formula  symmetry  case  method  remark  result
α-Ga2O3  -  Ag interstitial  DFT-HSE06  the guest may have taken a host atom's site  distance from the Ag atom to its nearest neighbour, O (charge +4) 1.93 Å
SrTiO3(001) (tetragonal, TiO2-terminated), starting from the bare surface, with 2.5 O per square nanometre exchanged for 2 Cl apiece  -  surface unit cell of 1.21 nm²  r²SCAN+rVV10  -  highest occupied level of the slab's upper half (relative to vacuum) -7.90 eV; lowest unoccupied level of the slab's upper half (relative to vacuum) -5.59 eV
cubic GaP  -  Ga-on-P antisite defect, charge 0, spin 1, about C3v symmetry, nucleus: P with 4 Ga at 2.36 Å, 7.72 Å from the atom with the most spin, mean of 6 alike  DFT-HSE06  the ground state is unsure; the isotropic part lacks core polarization  isotropic ³¹P hyperfine coupling a 8.57 MHz; axial ³¹P hyperfine coupling b (A∥ = a + 2b) 3.47 MHz
AlAs  F-43m, No. 216  S on As's site at the As core of the 30° Shockley partial, Burgers vector 1/6⟨112⟩, line along ⟨110⟩, glide plane (111), core structure: glide set, with its core atoms paired along the line, one defect per 16.1 Å of line  DFT-r2SCAN  this method missed its lab check in Si; includes the potential of a charged line, which depends on the cell  binding energy to the dislocation (positive if they attract, Fermi level at mid-gap, charge -1 at the core and +1 in the bulk) 1.24 eV; binding energy to the dislocation (positive if they attract, charge +1) 0.09 eV
a-InGaZnO (In:Ga:Zn = 1:3:2)  -  Zn atom (bonded to 5 O; to 4 O without the defect; 2.67 Å from the defect) at interstitial H (charge +1; as a hydroxyl; nearest metals Ga at 2.3 Å, Zn at 2.4 Å, Zn at 2.4 Å, Ga at 2.7 Å and Zn at 2.7 Å)  DFT-r2SCAN  such values missed their lab check; a learned potential made the glass  quadrupole coupling C_Q of ⁶⁷Zn 12.4 MHz; field-gradient asymmetry η 0.48
ZrB2  P6/mmm, No. 191  C trapped at a vacancy of B, C in 3-fold B coordination  PBEsol on rescaled r²SCAN geometries  not checked against measurements  binding energy of interstitial C to the vacancy (positive if they attract, without zero-point energy) 6.28 eV; binding energy of interstitial C to the vacancy (positive if they attract, with zero-point energy from r2SCAN) 6.33 eV
hexagonal La2O3  P-3m1  F on O's site next to Ge on La's site, charge 0, on the O site with 4 La at 2.37 to 2.45 Å  DFT-r2SCAN  -  Bader charge of O (mean over 2 atoms 2.5 Å from the defect's centre) -1.36 e; Bader charge of O (mean over 2 atoms 3.0 Å from the defect's centre) -1.41 e; Bader charge of O (one atom 3.3 Å from the defect's centre) -1.36 e; Bader charge of La (mean over 2 atoms 3.3 Å from the defect's centre) 2.12 e; Bader charge of La (one atom 3.4 Å from the defect's centre) 2.11 e; Bader charge of O (one atom 3.6 Å from the defect's centre) -1.40 e
4-layer GaSe with stacking sequence AbbA-BccB-CaaC-AccA  -  anion positions in capital letters, lowest atomic plane first  r²SCAN+rVV10  -  spacing between the facing atomic planes of layers 1 and 2 (from the bottom) 3.309 Å; spacing between the facing atomic planes of layers 2 and 3 (from the bottom) 3.302 Å; spacing between the facing atomic planes of layers 3 and 4 (from the bottom) 3.333 Å
O vacancy with added N near the amorphous SiO2/amorphous InGaZnO4 interface  -  in the amorphous InGaZnO4, 6.3 Å away from interface 2  DFT-r2SCAN  one site in one model; an unsure charge correction; a lower structure may be missing; includes a wider rearrangement of the stack; its depth differs with its charge; not checked against measurements  binding energy (positive if bound) relative to a free N atom (Fermi level at the VBM of amorphous InGaZnO4) 5.02 eV; binding energy (positive if bound) relative to a free N atom (Fermi level at mid-gap of amorphous InGaZnO4) 2.86 eV
reactant complex of the gas-phase oxidative addition TaHCp2 + HF → TaH2Cp2F  -  S = 1  ωB97M-V//ωB97X-D3(BJ)  not checked against measurements; strong spin-orbit coupling is left out  enthalpy at 298 K relative to the separated reactants -36.9 kJ/mol
a-InGaZnO (In:Ga:Zn = 3:1:1)  -  O atom (bonded to 3 In and 1 Ga; 2.51 Å from the defect) at interstitial H (charge -1; as a hydroxyl; nearest metals Ga at 2.4 Å, Ga at 2.4 Å, In at 3.0 Å, In at 3.0 Å and Zn at 3.3 Å)  HSE06 on r²SCAN geometries  such values missed their lab check; a learned potential made the glass; metals trap two of the electrons, and in HSE06 such forms are almost never as stable as charge +1; includes a lasting rearrangement of the glass  quadrupole coupling C_Q of ¹⁷O -2.84 MHz
initially bare α-Al2O3(1-102), after adsorbing 8.2 HBr per nm²  -  removal of one surface atom as H2O(g), 1.22 nm² cell  RPBE//r²SCAN+rVV10  not checked against measurements; a rebuilt layer, which a real surface needn't reach; an upper bound  removal energy (at the easiest site found, with any ligands taken from the surface) 1.15 eV
IrSi  Pnma, No. 62  Co atom occupying a Si lattice site, chemical potentials bounded by the elemental phases or spontaneous vacancy formation, competing compounds not considered  DFT-r2SCAN  not checked against measurements  solution energy (Ir-rich, Co from bulk Co) 1.31 eV; solution energy (Si-rich, Co from bulk Co) 2.77 eV
amorphous InZnO_x (In/Zn = 5/1)  -  102 O atoms, melt-quench model no. 7, without defects  LAK on r²SCAN geometries  such values missed their lab check; a learned potential made the glass  mean size of the quadrupole coupling C_Q of ¹⁷O (over all) 2.74 MHz; mean size of the quadrupole coupling C_Q of ¹⁷O (over the 30 bonded to 3 metals) 3.97 MHz; mean size of the quadrupole coupling C_Q of ¹⁷O (over the 72 bonded to 4 metals) 2.22 MHz
protonolysis reaction Ga(OH)2F(g) + H2O(g) → Ga(OH)3(g) + HF(g)  -  -  collision-limit rate theory on PW6B95-D3(BJ)//ωB97X-D3(BJ)  the same calculation in ωB97M-V missed its lab check on rates; no saddle was found, and the real rate may be far lower  log10 of an upper bound on the rate constant in cm³ molecule⁻¹ s⁻¹ (100 °C, high-pressure limit) -13.7; log10 of an upper bound on the rate constant in cm³ molecule⁻¹ s⁻¹ (200 °C, high-pressure limit) -12.9; log10 of an upper bound on the rate constant in cm³ molecule⁻¹ s⁻¹ (300 °C, high-pressure limit) -12.3; log10 of an upper bound on the rate constant in cm³ molecule⁻¹ s⁻¹ (400 °C, high-pressure limit) -11.8
bare Ru(0001) slab  -  O atom (bonded to C; one of 2 alike) of intact adsorbed dicobalt hexacarbonyl tert-butylacetylene, coverage = 0.63/nm2  r²SCAN ΔSCF on r²SCAN+rVV10 geometries  not checked against measurements; partly dissociated, with a bond stretched by over 18%; a charge-transfer final state, so the main line may lie higher  core-level O 1s binding-energy shift (relative to O bonded to C in gaseous CCTBA, after adding the adsorbate-free surface's work function) -2.03 eV; final-state (screening) part of the O 1s shift (relative to O bonded to C in gaseous CCTBA, after adding the adsorbate-free surface's work function) -1.98 eV
wet chemical oxidation of the Si-Si bond in silicon (cluster model SiF3-SiH3) by aqueous ClO⁻  -  with 3 extra water molecules treated explicitly, 1 mol L⁻¹ etchant, oxidation via a multistep mechanism  LC-ωPBE-D3(BJ)/SMD//B3LYP-D4  this method missed its lab check  Gibbs energy of the reactant complex relative to the separated reactants (25 °C) 42.1 kJ/mol; Gibbs energy of the intermediate relative to the separated reactants (adduct, 25 °C) -24.4 kJ/mol; Gibbs energy of the second transition state relative to the separated reactants (2 Si-O bonds form, Si-Si breaks, O-Cl breaks and 2 H transfers, 25 °C) 40.1 kJ/mol; Gibbs energy of the product complex relative to the separated reactants (25 °C) -494.2 kJ/mol
cubic Y2O3  -  Al–Zr complex (Al_Y–Zr_Y), charge +2, C1 symmetry, local vibrational mode: the only one found about its light atoms, mainly a stretch of O-Al  RPBE at r²SCAN's lattice  its lab check passed, but had no case like this; may lie within the host's longitudinal optical band  harmonic wavenumber 610 cm-1
polar orthorhombic (Pca21) HfO2 with Pr on 12.5% of the cation sites and compensating vacancies on 3.12% of the O sites  -  stress-free, one quasi-random Hf28Pr4O62 cell, uniform polarization reversal with oxygen crossing the cation planes, through Pbcm  HSE06 on r²SCAN+rVV10 geometries  not checked against measurements; the polar phase is strongly distorted; includes an atom's hop to another site  switching barrier 211.7 meV per formula unit
In2O3 (Ia-3) with Te on 3.12% of the In sites (9.5×10²⁰ cm⁻³)  -  periodic array of neutral dopants, site beside 6 O, at the undoped r2SCAN lattice, site symmetry 3, no spin-orbit coupling  LAK on r²SCAN geometries  not checked against measurements; another form is close in energy, and other methods may prefer it  dopant scattering potential for electrons (rms matrix element times cell volume, between states 0.62 Å⁻¹ apart and 1.21 eV from the band edge) 170 eV Å³
a-InGaZnO (In:Ga:Zn = 2:3:1)  -  Ga atom (bonded to 4 O at 1.83 to 1.90 Å), melt-quench model no. 5, without defects  LAK on r²SCAN geometries  such values missed their lab check; a learned potential made the glass  quadrupole coupling C_Q of ⁷¹Ga 11.0 MHz
hydroxylated monoclinic HfO2(-111), with 2.3 terminal OH, 2.3 bridging OH and 2.3 H2O per nm²  -  F atom (bonded to Mo, and to Hf of the surface; accepting an H bond from O; F-Mo 2.01 Å, F-surface Hf 2.40 Å) of intact adsorbed MoF6, coverage 0.76 per nm²  r²SCAN ΔSCF on r²SCAN+rVV10 geometries  not checked against measurements; a bond of the surface opens  core-level F 1s binding-energy shift (relative to F bonded to Mo in gaseous MoF6) -3.08 eV; initial-state part of the F 1s shift (relative to F bonded to Mo in gaseous MoF6) -1.75 eV; final-state (screening) part of the F 1s shift (relative to F bonded to Mo in gaseous MoF6) -1.33 eV
the reaction 5 Mo((CH3)3CN)2(N(CH3)2)2(g) + 3/2 Si2H6(g) → Mo5Si3(s) + 10 CH3C(CH2)CH3(g) + 20 HCN(g) + 59/2 H2(g)  -  -  r²SCAN+rVV10//rev-vdW-DF2  this method missed its lab check, putting depositions too far uphill  electronic reaction energy 44.71 eV; reaction free energy with each gas at 1 bar (200 °C) 1.62 eV; reaction free energy with each gas at 1 bar (300 °C) -5.79 eV; reaction free energy with each gas at 1 bar (400 °C) -13.25 eV
a regular Si-Si bond with added O near the interface of SiO2 on Si0.5Ge0.5(001) strained to Si  -  1.6 Å into the Si0.5Ge0.5 from interface 1  DFT-r2SCAN  one site in one model; not checked against measurements  passivation reaction energy (negative if exothermic) exchanging atoms with O2 molecules (Fermi level at mid-gap of Si0.5Ge0.5) -4.52 eV; passivation reaction energy (negative if exothermic) from H2O, releasing H2 (Fermi level at mid-gap of Si0.5Ge0.5) -2.03 eV
a-InGaZnO (In:Ga:Zn = 3:2:1)  -  O atom (bonded to 2 In, 1 Ga and 1 Zn; 2.52 Å from the defect) at an O vacancy (charge 0; the missing O was bonded to 1 In, 2 Ga and 1 Zn; nearest metals Ga at 1.8 Å, In at 1.8 Å, Zn at 2.5 Å, Ga at 2.5 Å and Ga at 3.5 Å)  LAK on r²SCAN geometries  such values missed their lab check; a learned potential made the glass  quadrupole coupling C_Q of ¹⁷O 1.73 MHz
β-Si3N4  P63/m, No. 176  C–Si complex (C_N–Si_N), charge -1, spin 1/2, on the N site with 3 Si at a mean 1.73 Å and the N site with 3 Si at a mean 1.73 Å, about C1 symmetry, nucleus: Si with 4 N at 1.69 to 1.74 Å, 3.05 Å from the atom with the most spin  r²SCAN on HSE06 geometries  this charge is never the stable one  net spin on the atom (in its Voronoi cell) 0.012 electrons
amorphous Ga-Zn oxide (Ga:Zn = 1:5)  -  Zn atom (bonded to 4 O; 3.79 Å from the defect) at an O vacancy (charge +2; the missing O was bonded to 4 Zn; nearest metals Zn at 2.1 Å, Zn at 2.4 Å, Zn at 2.6 Å, Zn at 3.0 Å and Ga at 3.2 Å)  LAK on r²SCAN geometries  such values missed their lab check; a learned potential made the glass; includes a lasting rearrangement of the glass  quadrupole coupling C_Q of ⁶⁷Zn -34.1 MHz
one Si atom on free-standing pristine monolayer 1H-WS2  -  where it lands  r²SCAN+rVV10  -  harmonic wavenumber of the guest with the sheet held still (highest mode) 281 cm-1
W(CO)6 adsorbed on W(110)-(2×1)-O with 0.5 ML O in threefold hollows  -  associative (non-dissociative) adsorption at 0.88 nm⁻²  r²SCAN+rVV10  at best metastable, as a reacted form is lower in r2SCAN+rVV10  deformation energy of the surface 0.54 eV; deformation energy of the adsorbate 3.71 eV; interaction energy of the deformed adsorbate and surface -5.32 eV; nonlocal dispersion term of the adsorption energy -0.94 eV
Ta  Im-3m, No. 229  randomly placed Mo atoms on Ta sites, N_defects/N_sites = 12.0/100, static ions, directional average  PBEsol + Kubo-Greenwood  spin-orbit coupling, which is left out, would probably raise it  residual resistivity 7.6 μΩ cm; residual resistivity per defect concentration 0.63 μΩ cm per % of sites
CoCp2 adsorbed on bare Cu2O(111)  -  associative (non-dissociative) adsorption at 0.81 nm⁻²  r²SCAN+rVV10  partly dissociated, with a bond stretched by over 18%; a dense layer's value rather than a lone molecule's; the surface is metastable, as it has a lower form  shortest bond from adsorbate Co to surface Cu 2.64 Å; shortest bond from adsorbate C to surface Cu 2.04 Å; shortest bond from adsorbate Co to surface O 1.93 Å; largest change in Co-C bond length on adsorption 1.907 Å; largest change in C-C bond length on adsorption -0.067 Å; largest change in C-H bond length on adsorption 0.023 Å
monoclinic ZrO2  P21/c, No. 14  Ir atom occupying a Zr lattice site, spin-polarized, total moment 2 μB at charge state +1 and 1 μB at charge state 0  DFT-HSE06  the spin is unsure; from an extrapolated curve; such barriers missed their lab check, and real ones can be far lower  classical capture barrier from the configuration-coordinate curves (electron capture at charge +1) 2.22 eV